Crystal  Space group  Method  V/N [A^3/atom]
Se8Sn3Zr  No. 166  rVV10  27.2